Simulation summary

Nb7Fe6 [R-3m], (10-11) surface, 12.6 Å film by r²SCAN+rVV10 (remark: doubtful: it includes the strain energy of another functional's geometry) -> E_surf 2.96 J m⁻²
Au1 Zn2 Zr1(110) surface [Fm-3m], 6.7 Å film by TM (remark: doubtful: it includes the strain energy of another functional's geometry) -> E_surf 1.65 J m⁻²
Hf1 Mo1 N4 Ti2(11-20) surface [P-3m1], 5.9 Å film by r2SCAN meta-GGA (remark: doubtful: the cells may differ in a second way, such as a distortion that only some of them made, so their differences needn't come from the stated change) -> E_surf 2.11 J m⁻²
Cu1 Hf1 Si2(100) surface [P4/nmm], 7.3 Å film by DFT-LDA (remark: doubtful: it includes the strain energy of another functional's geometry) -> E_surf 2.26 J m⁻²
Cd1 F6 K2 Na1(100) surface [I4/m], 9.0 Å film by HISS (remark: doubtful: it includes the strain energy of another functional's geometry) -> E_surf 0.35 J m⁻²
Ag2 K1 Rb1 Te2(11-20) surface [P-3m1], 7.1 Å film by DFT (PBEsol) -> E_surf 0.36 J m⁻²
MgCu2SiS2Se2 [Fmm2], (110) surface, 13.8 Å film by r2SCAN meta-GGA -> E_surf 0.71 J m⁻²
As1 N2 U2(11-20) surface [P-3m1], 7.6 Å film by MACE-MPA-0 (machine-learned potential) -> E_surf 1.28 J m⁻²
Ce2 Pb1 Pd2(100) surface [P4/mbm], 11.7 Å film by r²SCAN+SOC (remark: doubtful: it includes the strain energy of another functional's geometry) -> E_surf 1.31 J m⁻²
B1 P2 Ti6(10-10) surface [P-62m], 16.9 Å film by DFT (PBEsol) -> E_surf 2.52 J m⁻²
Ga1 Sc1 Y1(001) surface [Pnma], 8.2 Å film by r2SCAN meta-GGA -> E_surf 1.19 J m⁻²
In2Te [P-3m1], (0001) surface, 5.5 Å film by WC (remark: doubtful: it includes the strain energy of another functional's geometry) -> E_surf 0.36 J m⁻²
Br1 Cs1 O3(11-20) surface [R3m], 12.9 Å film by MS1 (remark: doubtful: it includes the strain energy of another functional's geometry) -> E_surf 0.15 J m⁻²
Ca1 Cu1 Ga1 Pd1(11-20) surface [R3m], 12.8 Å film by DFT (PBEsol) -> E_surf 1.19 J m⁻²
Ag1 W5(100) surface [Cmmm], 9.1 Å film by DFT (PBEsol) -> E_surf 2.81 J m⁻²
Rh2 Sb1(100) surface [Pnma], 5.7 Å film by PET-OMat-S (machine-learned potential) -> E_surf 0.73 J m⁻²
Ge4 Hf2 Mo3(010) surface [P21/c], 10.2 Å film by HSE06 hybrid DFT (remark: doubtful: it includes the strain energy of another functional's geometry) -> E_surf 1.87 J m⁻²
Ag5 Pd1(010) surface [Cmmm], 12.0 Å film by PET-OMAD-S (machine-learned potential) -> E_surf 1.14 J m⁻²
InSbSe3 [Pnma], (100) surface, 10.1 Å film by DFT-LDA (remark: doubtful: it includes the strain energy of another functional's geometry) -> E_surf 0.55 J m⁻²
Sr4SbTe2Cl [I4/mmm], (100) surface, 13.0 Å film by PBEsol+D3(BJ) (remark: doubtful: it includes the strain energy of another functional's geometry) -> E_surf 0.60 J m⁻²
C54 TiSi2 [Fddd], (110) surface, 4.1 Å film by DFT (PBEsol) -> E_surf 2.25 J m⁻²
ramsdellite TiO2 [Pnma], (100) surface, 18.8 Å film by r2SCAN meta-GGA -> E_surf 0.68 J m⁻² [experiment: TiO2 (rutile, P42/mnm): mean surface energy = 2.2 J/m² (surface enthalpy)]
Ca1 Se6 Y5(010) surface [C2/m], 12.1 Å film by r2SCAN meta-GGA -> E_surf 0.98 J m⁻²
Ir2 Mg6 Rh1(0001) surface [P-3m1], 8.4 Å film by PET-OMAD-S (machine-learned potential) -> E_surf 1.13 J m⁻²
Mo4 Zr1(100) surface [I4/m], 7.2 Å film by MACE-MPA-0 (machine-learned potential) -> E_surf 2.47 J m⁻²
Ta8Ru [I4/mmm], (110) surface, 13.8 Å film by BEEF-vdW (remark: doubtful: it includes the strain energy of another functional's geometry) -> E_surf 2.72 J m⁻²
Al3 Nb2 Ni1(10-10) surface [P63/mmc], 13.3 Å film by PET-OMat-S (machine-learned potential) -> E_surf 1.95 J m⁻²
Co1 F4 Rb2(001) surface [I4/mmm], 13.7 Å film by MACE-MPA-0 (machine-learned potential) -> E_surf 0.05 J m⁻²
ordered In0.6Al0.4Sb(11-20) surface [R3m], 6.8 Å film by HSE06 hybrid DFT -> E_surf 0.50 J m⁻²
YZrBi [I4/mmm], (100) surface, 6.4 Å film by HSE06 hybrid DFT (remark: doubtful: it includes the strain energy of another functional's geometry) -> E_surf 1.29 J m⁻²
PdZn5 [P-62m], (10-10) surface, 4.1 Å film by DFT (PBEsol) -> E_surf 1.24 J m⁻²
Cl2 I1 Rb1 Sn1(110) surface [P-1], 4.6 Å film by HSE06 hybrid DFT -> E_surf 0.05 J m⁻²